Compound & Symmetry & Method & Shear modulus (Hill average) [GPa] & Young's modulus (Hill average) [GPa] & Elastic constant C11 [GPa] & Elastic constant C12 [GPa] & Elastic constant C13 [GPa] & Elastic constant C33 [GPa] \\
\hline
Nb5Mo3 & #155 & PET-OMat-S (machine-learned potential) & 49.24 & 136.5 & 261.1 & 160.0 & 177.4 & 242.2 \\